Computed values

optB88-vdW run on MoWNb₂Si₈ (space group Cmm2), neutral W on the Si site (next to 1 Mo, 4 Nb and 5 Si), 36 atoms/cell finished: mean density of states in a window of roughly ±0.4 eV centred on EF = 0.288 states/eV per atom
BLYP run on Cu₃Sr₂O₅ (space group Cmmm) finished: mean density of states in a window of roughly ±0.2 eV centred on EF = 0.315 states/eV per atom